r2SCAN meta-GGA gives an As_B center in zinc-blende BP in F-43m, cubic (charge +2) a diagonal element of the isotropic on-site force-constant matrix of As of 22.1 eV/Å².
HSE06 hybrid DFT gives an As_O center in cubic magnesium oxide (MgO) in Fm-3m, cubic (charge -1) a diagonal element of the isotropic on-site force-constant matrix of As of 25.7 eV/Å².
DFT (PBEsol) predicts that interstitial As in wurtzite AlN in P63mc (charge -1) (remark: rough, as an atom is too loosely held to be harmonic) has an As self-force constant along the softest principal axis of 5.8 eV/Å², an on-site force constant of As along the intermediate principal axis of 24.5 eV/Å² and an on-site force constant of As along the stiffest direction of 31.8 eV/Å².